Simulation summary

Cl$_{Te}$ (next to 3 Ti) in a sheet of TiPtSe$_2$Te$_2$ (site fraction 1/8) was studied in PBE, where its density of states within about 0.4 eV of the Fermi level equals 0.509 states/eV per atom.
Within WC, Nb substituting for V in Pt2Mo-type VNi2 (space group Immm) (under -0.5% of biaxial strain in the (100) plane, 11.1% Nb) is found to have a density of states within about 0.4 eV of the Fermi level of 0.842 states/eV per atom.